compound & space group & system & lab value & method & remark & result \\
\hline
AgErBaSe3 & Cmcm, #63 & - & - & r2SCAN+rVV10 & - & formation energy -1.81 eV per atom \\
Ho4O4S3 & Amm2, #38 & (100) surface plane & - & band alignment in G0W0 (on r2SCAN's bands) & a learned potential puts a cut that couldn't be used 0.09 J/m² lower; 4f levels left out & ionisation energy by G0W0 6.24 eV; electron affinity by G0W0 2.60 eV; barrier for holes from silicon by G0W0 at the most stable face 0.30 eV; limiting barrier from silicon by G0W0 0.30 eV; barrier for electrons from silicon by G0W0 at the most stable face 2.01 eV \\
Hf2CN4 & P-3m1, #164 & vanadium atom occupying a Hf lattice site & - & the study of a defect (r2SCAN, along one configuration coordinate) & - & width of the defect's emission band at half its height, at 300 K 0.60 eV; defect's Huang-Rhys factor 12.9 \\
Pd2YSi2 & I4/mmm, #139 & (103) surface plane & - & DFT-PBEsol & - & surface energy 1.47 J/m² \\
MoSrBa2O6 & C2/m, #12 & - & - & DFT-r2SCAN & - & formation energy -2.87 eV per atom \\
La2CaS4 & I-42d, #122 & - & La2CaS4 (Th3P4 type, I-43d): band gap 2.7 eV (powder) & an optimally tuned hybrid with spin-orbit coupling & - & calculated band gap 3.42 eV \\
CaTe2O5 & P2_1/c, #14 & - & - & r2SCAN+rVV10 & - & formation energy -1.80 eV per atom \\
MgAgCl3 & R-3, #148 & - & - & an optimally tuned hybrid (PBE-based, with a spin-orbit correction) & - & calculated excess of the least direct gap over the band gap, by the optimally tuned hybrid 0.12 eV \\
chalcopyrite MgSiP2 & - & gap: HSE06, wavelength: 589, thickness: 500 & - & r2SCAN with independent particles and HSE06's gap, where absorption reaches 1 per μm & 0.84 eV above the gap & photon energy at which absorption reaches 1 per μm 2.84 eV \\
In3Au3Ba & Pmmn, #59 & (120) surface plane & - & DFT-r2SCAN & - & surface energy 0.69 J/m² \\
C14 ZrAl2 & P63/mmc & (11-21) surface & - & DFT-r2SCAN & - & surface energy 1.83 J/m² \\
ZnIr2Zr & Fm-3m, #225 & - & - & DFT-r2SCAN & - & formation energy -0.73 eV per atom \\